Calculated properties

[r2SCAN+rVV10] P63/mmc Ru(10-10) on Fm-3m LiH(100): minimum interfacial distance = 1.76 Å, interface dipole potential step ΔV = 2.43 eV
[r2SCAN+rVV10] Fm-3m SrO(100) on R-3m B(10-11): minimum interfacial distance = 1.46 Å, interface dipole potential step ΔV = -4.70 eV
[r2SCAN+rVV10] P63/mmc titanium(0001)/Pnma cesium lead bromide (010) interface: minimum interfacial distance = 2.51 Å, interface dipole potential step ΔV = -0.353 eV
[r2SCAN+rVV10] Fm-3m silver(100)/Pm-3m potassium magnesium fluoride (100) interface: minimum interfacial distance = 2.69 Å, interface dipole potential step ΔV = 0.788 eV